First-principles data

According to PBE, MoO₉W₂ in No. 123 (P = 3 GPa) (remark: doubtful) has a density of states N(E) averaged over approximately E_F ± 0.4 eV of 0.099 states/eV per atom.

According to PBEsol0, Al₂N₄ScY in No. 25 has a computed minimum vertical band gap of 2.677 eV.